{"formula": "hexagonal NaF", "sg": "No. 194", "xc": "r2SCAN+rVV10", "theoretical bandgap [eV]": 6.3, "measured": "NaF (phase not stated): band gap = 11.5 eV (approximate, exciton absorption not clearly separated, optical absorption)"}
{"formula": "W3Mo2", "sg": "Fmmm", "case": "-3% biaxial strain in the (001) plane, other dimensions held", "xc": "DFT (PBEsol)", "remark": "doubtful", "energy relative to the unstrained structure [meV per atom]": 68.53}
{"formula": "hexagonal TaC", "sg": "No. 194", "xc": "DFT (PBE)", "lowest optical phonon frequency at Γ (imaginary shown as negative) [1/cm]": 172.6}
{"formula": "hexagonal VBN2", "sg": "No. 187", "xc": "DFT-LDA", "remark": "not the ground state; doubtful: it relaxed to a cell whose proportions differ from the given one's by over 8%", "ΔH_f [eV/atom]": -0.2}